DFT results

| Compound | Space group | Case | Theory | Remark | Isotropic ¹⁷O HFCC [MHz] | Axial component of the ¹⁷O hyperfine tensor, (A∥ − A_iso)/2 [MHz] | ¹⁷O NQCC [MHz] | Quadrupolar asymmetry parameter η_Q | net spin within the atom's Voronoi cell [electrons] | s-orbital spin population in the atom's PAW sphere [electrons] |
|---|---|---|---|---|---|---|---|---|---|---|
| HfO2 | Pca21 | Mg on Hf's site next to Ta on Hf's site, charge 0, spin 1/2, about C1 symmetry, nucleus: O with 3 Hf at 2.01 to 2.22 Å, 2.58 Å from the atom with the most spin | HSE06 | this charge is never the stable one; the electron may be partly the host's own | -13.0 | -11.9 | 1.91 | 0.57 | 0.067 | 0.002 |